{"formula": "Cs2SnSe2S", "sg": "C2/m", "xc": "DFT-HSE06", "calculated min. direct gap [eV]": 3.00, "calculated band-gap energy (incl. SOC) [eV]": 2.99}